Simulation summary

Within rev-vdW-DF2, an ordered monolayer of the alkyne C6H10 (R-C≡CH → RCC* + ½ H2, R = butyl) on bare (100)-oriented TiN surface (grafting density 4.48 molecules/nm², 2 per simulation cell) (remark: this kind of calculation missed its lab check) is found to have a SAM thickness (uncoated surface's top atom to molecules' top atom, H atoms excluded) of 6.5 Å. A surface O atom (bonded to Si, and to Al of the adsorbate; 0.3 Å below the adsorbate-free surface's top heavy atom) beside the adsorbed product of the step O-H* + AlCl3 → O-AlCl2* + HCl on amorphous SiO2 with 4.1 OH per nm² (coverage 0.69 per nm²) was studied in r2SCAN+rVV10 (remark: one small patch, and a learned potential made the glass; the surface is metastable, as it has a lower form; the product may have lower forms), where its d_O-Si equals 1.59 Å and its distance from surface O to the bonded Al atom of the adsorbate equals 1.72 Å. An unsupported Ø 0.62 nm nanowire with [21̄1̄0] axial orientation, made of hexagonal ruthenium metal (Ru) (P6₃/mmc) (periodic cell of 6 atoms, current parallel to the wire, at 300 K) was studied in r2SCAN meta-GGA (remark: not checked against measurements; magnetic here, unlike the bulk, perhaps spuriously; functionals differ widely on its moments), where its ballistic-limit conductance (chemical potential shift Δμ = -0.2 eV) equals 5.45 G₀, its ballistic-limit conductance (chemical potential shift Δμ = -0.1 eV) equals 4.72 G₀, its ballistic-limit conductance (chemical potential shift Δμ = +0.1 eV) equals 4.76 G₀ and its ballistic-limit conductance (chemical potential shift Δμ = +0.2 eV) equals 4.83 G₀. Within HSE06 hybrid DFT, defect-free O site near the all-amorphous interface of Al₂O₃ on InGaZnO₄ (0.2 Å into the amorphous InGaZnO4 from interface 1, total charge +1, reaction: O-H → H on another O, sought towards the channel's middle) (remark: one path at one site in one model; not checked against measurements) is found to have a forward barrier height of 0.11 eV, an activation energy of the reverse reaction of 0.34 eV and a ΔE = E_final − E_initial of -0.22 eV. The reaction Hf* + F* + Zn(C2H5)2(g) → Hf(C2H5)* + ZnF(C2H5)(g) at the added Hf atom (originally bonded to 6 F) on HfF₄(100) with a single HfF₄ unit added (cell area 1.52 nm²) was studied in ωB97M-V//r2SCAN+rVV10 (remark: not checked against measurements), where its energy of reaction for ligand uptake equals 1.10 eV. Within HSE06 hybrid DFT, Bi_Se point defect in suspended monolayer InSe (remark: not checked against measurements) is found to have a neutral-defect formation energy with μ_Bi and μ_Se from solid Bi and solid Se of 2.44 eV. Within HSE06 ΔSCF on r2SCAN geometries, a Zn atom (neighbours O at 1.92, 2.13 and 2.14 Å; H at 1.64 Å; nearest metal In at 2.95 Å; 1.64 Å from the defect) at an O vacancy holding one H (charge +1; as H on metal; the missing O was bonded to 1 In, 1 Ga and 2 Zn; nearest metals Zn at 1.8 Å, In at 2.2 Å, Zn at 2.3 Å, Zn at 3.0 Å and Ga at 3.1 Å) in amorphous InGaZnO₄ cooled from the melt at 3 K/ps (remark: not checked against measurements; a learned potential made the glass; without the cell's charged background, about 0.2 eV higher per unit of positive charge) is found to have a core-electron binding energy shift ΔCEBE of Zn 2p from the Zn mean in the defect-free film of 0.28 eV. Within ωB97M-V//ωB97X-D3(BJ), the gas-phase ion-pair formation e⁻ + nPrSH → C2H5⁺ + CH2SH⁻ + e⁻ (parent molecule: 1-propanethiol) (remark: not checked against measurements) is found to have a thermochemical threshold Eth(0 K) of 10.93 eV. *WBr₂ → *WBr + *Br on t-WSi₂(112) (tetragonal phase, Si-terminated) was studied in rev-vdW-DF2 (remark: this method puts whole depositions too far uphill), where its energy change of the surface reaction, each species adsorbed on its own equals -0.28 eV. Within r2SCAN meta-GGA, an In atom (with a share of the trapped electrons; neighbours O at 2.11 and 2.18 Å; nearest metal In at 2.83 Å; 1.76 Å from the defect) at an O vacancy holding one H (charge -1; as H on metal; the missing O was bonded to 2 In and 1 Ga; nearest metals In at 1.8 Å, In at 2.1 Å, Ga at 2.1 Å, In at 3.7 Å and Ga at 3.7 Å) in amorphous In-Ga-O with In:Ga = 1:1 (remark: a learned potential made the glass; metals trap two of the electrons, and in HSE06 such forms are almost never as stable as charge +1) is found to have a gain ΔNs in sphere-integrated s-state occupation, referenced to the same atom in the defect-free system of 0.32. Within rev-vdW-DF2, an adlayer of NH3 on Mo(111) (1.2 nm² cell) (remark: at best metastable in rev-vdW-DF2) is found to have a coverage-averaged adsorption energy at 10.0/nm², per adsorbate, negative when stable of -0.55 eV. HfCl4 adsorbed on a full inhibitor layer of 1-hexyne (bound by BuCCH → C6H9* + ½ H2; 5.4 per nm²), less one molecule per cell, on bare (110) face of tungsten (1.48 nm² surface unit cell, gas-phase pressure of 10 Pa) was studied in transition-state theory on optB88-vdW//r2SCAN+rVV10 (remark: not checked against measurements; with estimated vibrations), where its log10 θ_mol,eq (fractional, non-reactive) at 250 °C equals -8.7. the Ruddlesden-Popper phase Sr₄Ti₃O₁₀ ((001) film at -3% biaxial strain, space group Cmce) was studied in DFT (PBEsol) (remark: not checked against measurements; the Ruddlesden-Popper cell can't hold tilts that may lower it), where its lowest Γ-point optical phonon frequency (34-atom cell, no LO-TO splitting) equals 76 1/cm and its highest Γ-point optical phonon frequency (34-atom cell, without LO-TO splitting) equals 865 1/cm. CHC(O)CF(O)O* dissociation to CHC(O)CFO* + O* at the (111) surface of copper was studied in optB88-vdW//rev-vdW-DF2 (remark: the same calculation in rev-vdW-DF2 missed its lab check), where its transition-state energy relative to the adsorbed reactant equals 0.28 eV. Within r2SCAN+rVV10, the reaction Mo(PhEt)2 → Mo(PhEt)* + PhEt (Mo(PhEt)2 = bis(ethylbenzene)molybdenum) on amorphous Si3N4 with 4.3 NH2 and 4.3 NH per nm² (1.16 nm² cell) (remark: this method missed its lab check on barriers; a lower path may exist; a structure isn't fully relaxed; from a constrained structure, not a true saddle; its edge-sharing tetrahedra may be unusually reactive; one patch of a glass that a learned potential made; the slab has a lower form) is found to have an energy of the transition state with respect to the separated reactants of 0.80 eV. An O atom (bonded to 2 Si at 1.63 Å with an angle of 130°; 5.9 Å into the amorphous SiO2 from the interface) in a stack of amorphous HfO₂/amorphous SiO₂ heterostructure was studied in r2SCAN ΔSCF on HSE06 geometries (remark: atoms' shifts narrowly missed their lab check; one small model of the interface; includes this model's interface dipole), where its EB − ⟨EB⟩ for O 1s (average taken inside the amorphous HfO₂) equals 1.93 eV.